We ran r2SCAN+SOC on a (11-20)-oriented rhombohedral ZnSiSb2 surface (space group R3m) (10.7 Å film) and found that its work function φ is 4.63 eV.
When a sheet of NbW2S6 (space group Cm) (2 layers) is calculated with PBE, the work function φ is 5.87 eV.
We ran AM05 on a (001)-oriented alpha-Sr2VO4 surface (18.8 Å film) and found that its work function φ is 1.20 eV.
We ran rVV10 on the (10-10) surface of MoC (space group P63/mmc) (12.6 Å film) and found that its work function φ is 4.71 eV. Experiment gives MoC (phase not stated) a work function of 3.8 eV.